DFT results

crystal & symmetry & method & remark & result \\
\hline
Al5Nb & R-3c & r2SCAN+SOC & doubtful: it includes the strain energy of another functional's geometry & formation energy per atom -0.27 eV atom⁻¹ \\
K2Al2SeS3 & P1 & DFT (PBEsol) & - & static k value 7.8 \\
Pd2V3 & I4/mmm & PBEsol+SOC & - & mean density of states in a window of roughly ±0.4 eV centred on E_F 0.911 states/eV per atom \\
Ti4CoCuAl4 & Amm2 & DFT (LDA) & - & mean density of states in a window of roughly ±0.4 eV centred on E_F 0.773 states/eV per atom \\